First-principles data

formula, symmetry, case, theory, result, experiment
AsCCsY₂, #99, -, DFT (PBEsol), a-axis lattice constant 4.753 Å; c-axis length 7.437 Å, -
C₄Si₂TaTi, #156, "vanadium-for-titanium substitution, site fraction 1/4", DFT (PBE), a-axis lattice constant 3.216 Å; c-axis length 10.78 Å; mean distance between the dopant and its 4 nearest neighbours 1.949 Å; change in average atomic volume -0.953 %, -
Hf₂N₅NbTi₂, #160, "antimony-for-niobium substitution (Sb_Nb), site fraction 1/4", r2SCAN meta-GGA, a-axis lattice constant 3.130 Å; c-axis length 38.37 Å; mean distance between the dopant and its 6 nearest neighbours 2.298 Å; change in average atomic volume 2.074 %, -
RbKLa2Te4, C2/m, -, DFT (PBE), a-axis lattice constant 17.00 Å; unit-cell edge length b 4.738 Å; c-axis length 8.205 Å; calculated density 4.648 g/cm3; mean nearest-neighbour distance 3.349 Å; β angle of the conventional unit cell 99.21 degrees, -
Bi₂SSb₂Te₅, #6, -, PBE+D3(BJ), a-axis lattice constant 7.392 Å; unit-cell edge length b 4.271 Å; c-axis length 10.25 Å; calculated density 7.020 g/cm3; mean nearest-neighbour distance 2.944 Å; β angle of the conventional unit cell 103.1 degrees, -
magnesium germanium nitride, #156, "antimony-for-germanium substitution (Sb_Ge), at a (0001) biaxial strain of +2% (ordered structure's axes), site fraction 1/9", DFT (PBEsol), a-axis lattice constant 3.273 Å; c-axis length 5.351 Å; average distance from the dopant site to its nearest neighbor 1.938 Å; change in average atomic volume 0.655 %, -
zinc blende ZnSe, #216, -, DFT (PBE), a-axis lattice constant 5.737 Å; calculated density 5.079 g/cm3; mean nearest-neighbour distance 2.484 Å; shortest nearest-neighbor distance 2.484 Å, "a = 5.668 Å (sphalerite, 298 K), density 5.26 g/cm³ (cubic)"
WMoSe4, Pmmn, -, PBE+D3(BJ), a-axis lattice constant 3.279 Å; unit-cell edge length b 12.76 Å; c-axis length 5.680 Å; calculated density 8.326 g/cm3; mean nearest-neighbour distance 2.529 Å; average interlayer distance d 6.379 Å, -
niobium monoarsenide, #109, "molybdenum-for-niobium substitution (Mo_Nb), site fraction 1/18", DFT (PBEsol), a-axis lattice constant 3.435 Å; c-axis length 11.57 Å; mean distance between the dopant and its 6 nearest neighbours 2.580 Å; change in average atomic volume -0.480 %, -
C₄Si₃Ti, #156, -, DFT (PBEsol), a-axis lattice constant 3.134 Å; c-axis length 10.30 Å; calculated density 3.414 g/cm3; mean nearest-neighbour distance 1.900 Å; shortest nearest-neighbor distance 1.863 Å, -
rock-salt ScAs, Fm-3m, -, r2SCAN meta-GGA, a-axis lattice constant 5.483 Å, a = 5.487 Å (NaCl type)
IrO₄Ti, #14, -, DFT (PBEsol), a-axis lattice constant 5.525 Å; unit-cell edge length b 4.614 Å; c-axis length 5.457 Å; calculated density 7.999 g/cm3; mean nearest-neighbour distance 1.943 Å; β angle of the conventional unit cell 114.8 degrees, -
silicon dioxide, #182, "sulfur-for-oxygen substitution (S_O) (site 2 of 2), site fraction 1/24", DFT (PBE), a-axis lattice constant 5.087 Å; c-axis length 8.841 Å; mean distance between the dopant and its 2 nearest neighbours 2.106 Å; change in average atomic volume 1.902 %, -
GeSc₂Te₄, #119, -, DFT (PBE), a-axis lattice constant 5.920 Å; c-axis length 11.76 Å, -
zirconium titanate, #26, "phosphorus-for-oxygen substitution (P_O) (next to 2 Zr), doped with 12.5% phosphorus", DFT (PBEsol), a-axis lattice constant 3.740 Å; unit-cell edge length b 9.867 Å; c-axis length 5.599 Å; mean distance between the dopant and its 2 nearest neighbours 2.626 Å; change in average atomic volume -6.646 %, -
2H-gallium monosulfide, -, "cadmium-for-gallium substitution (Cd_Ga), doped with 25% cadmium", PBE+D3(BJ), a-axis lattice constant 3.690 Å; c-axis length 15.22 Å, -
tetragonal WSi2, I4/mmm, "Sn substituting for Si, under +2% of biaxial strain in the (001) plane, 10% Sn", DFT (PBEsol), a-axis lattice constant 3.266 Å; c-axis length 7.933 Å; mean distance between the dopant and its 10 nearest neighbours 2.728 Å; change in average atomic volume 2.092 %, -
In3PAsSb, Imm2, "Si substituting for Sb, 1 in 5", DFT (PBEsol), a-axis lattice constant 4.331 Å; unit-cell edge length b 4.303 Å; c-axis length 18.47 Å; mean distance between the dopant and its 4 nearest neighbours 2.559 Å; change in average atomic volume -2.122 %, -
Cd₂SeTe₃Zn₂, #160, "arsenic-for-selenium substitution (As_Se), site fraction 1/4", DFT (PBE), a-axis lattice constant 4.427 Å; c-axis length 43.95 Å; mean distance between the dopant and its 4 nearest neighbours 2.603 Å; change in average atomic volume -0.374 %, -
Fe₂MnNi₃, #10, -, DFT (PBEsol), a-axis lattice constant 4.318 Å; unit-cell edge length b 2.463 Å; c-axis length 6.081 Å; calculated density 8.802 g/cm3; mean nearest-neighbour distance 2.449 Å; β angle of the conventional unit cell 90.62 degrees, -
NaAg2SbS4, I-42m, -, DFT-LDA, a-axis lattice constant 6.067 Å; c-axis length 10.30 Å; calculated density 4.279 g/cm3; mean nearest-neighbour distance 2.439 Å; shortest nearest-neighbor distance 2.369 Å, -
ilmenite-type MgSnO3, R-3, "Cu substituting for Mg, 1 in 8", r2SCAN meta-GGA, a-axis lattice constant 5.267 Å; c-axis length 14.10 Å; mean distance between the dopant and its 6 nearest neighbours 2.138 Å; change in average atomic volume 0.027 %, -
GeNi₄Si₃, #25, "arsenic-for-silicon substitution (As_Si) (next to 6 Ni and 4 Si), doped with 8.33% arsenic", r2SCAN meta-GGA, a-axis lattice constant 3.200 Å; unit-cell edge length b 6.363 Å; c-axis length 4.689 Å; mean distance between the dopant and its 10 nearest neighbours 2.534 Å; change in average atomic volume 1.313 %, -
fluorite-type nickel disilicide, -, -, DFT-LDA, a-axis lattice constant 5.361 Å, a = 5.395 Å (fluorite)